First-principles data

We ran r2SCAN+rVV10 on a neutral tellurium vacancy in cubic AcTe (Fm-3m, no. 225) and found that its vacancy-induced change in total magnetic moment is 0.00 Bohr magnetons. We ran DFT-PBEsol on a neutral Ga vacancy in V4GaC3 (P63/mmc) and found that its vacancy-induced change in total magnetic moment is 0.00 Bohr magnetons. When a neutral antimony vacancy in monoclinic PtSnSb (P2/m, no. 10) is calculated with DFT-PBEsol, the vacancy-induced change in total magnetic moment is 0.00 Bohr magnetons. When a neutral O vacancy in Ca2NiIrO6 (P21/c) is calculated with DFT-r2SCAN, the vacancy-induced change in total magnetic moment is 1.36 Bohr magnetons. When a neutral sulfur vacancy in tetragonal Sc2GeS (I41/amd, no. 141) is calculated with r2SCAN+rVV10, the vacancy-induced change in total magnetic moment is 0.98 Bohr magnetons. When a neutral nitrogen vacancy in tetragonal Nd4ZrN5 (I4, no. 79) is calculated with DFT-r2SCAN (remark: 4f moments left out), the vacancy-induced change in total magnetic moment is 0.00 Bohr magnetons. We ran DFT-r2SCAN on a neutral copper vacancy in tetragonal Cu2BeGeTe4 (I-4, no. 82) and found that its vacancy-induced change in total magnetic moment is 0.00 Bohr magnetons. We ran r2SCAN+U on a neutral vanadium vacancy in triclinic Mg3Fe4V6O24 (P-1, no. 2) and found that its vacancy-induced change in total magnetic moment is 1 Bohr magnetons.